| formula | space group | case | method | remark | result |
|---|---|---|---|---|---|
| InSbSeTe2 | - | ultrathin sheet | PBE | - | EA 4.89 eV |
| 2H delafossite copper indium oxide | - | - | vdW-DF2 | doubtful | elastic stiffness constant C44 17.67 GPa; Poisson's ratio from the Hill-averaged bulk and shear moduli 0.349; longitudinal wave velocity of the polycrystalline aggregate 5.047 km s⁻¹; polycrystalline shear wave velocity 2.428 km s⁻¹; Θ_D (elastic) 326.6 K |
| YSc2GaN4 | C2/m | - | PBEsol | - | harmonic average of the effective mass of holes over crystal directions 0.261 m_e |
| SnPtS3Se | #156 | (0001) biaxial strain, ε = +0.8% | optB88-vdW | - | atomic volume 22.5 Å³ per atom |
| ZrSSe | - | ultrathin sheet | PBEsol | - | lattice constant a 3.681 Å; average distance from each atom to its closest neighbor 2.587 Å; thickness t measured between outermost atomic centres 3.025 Å; shortest center-to-vertex distance in the Zr coordination polyhedron 2.540 Å; longest Zr bond length in the first coordination shell 2.681 Å |
| Ba3ZrSn2O9 | #65 | (001) biaxial strain, ε = -2.25% | rigid-ion Morse (force field) | - | atomic volume 13.9 Å³ per atom |
| BiSbTe3 | #71 | - | SevenNet-l3i5 (machine-learned potential) | - | lowest zone-centre optic mode frequency (negative when imaginary) 11.50 cm⁻¹ |
| AgLiO | #123 | - | r²SCAN | - | atomic volume 11.9 Å³ per atom |
| Ni13Hg6Tl3 | #164 | - | PBE | - | ΔH_f 0.24 eV atom⁻¹ |
| Al2NP | #156 | +2% biaxial strain parallel to (0001), zero out-of-plane strain | r²SCAN | - | strain energy 9.974 meV/atom; half-trace of the in-plane stress tensor (compression negative) 5.251 GPa |
| PdCuSn8 | #21 | - | PET-MAD-S 1.6 (machine-learned potential) | - | ΔH_f 0.00 eV atom⁻¹ |
| GeInSb3S7 | #156 | - | LDA | - | harmonic average of the effective mass of holes over crystal directions 0.733 m_e |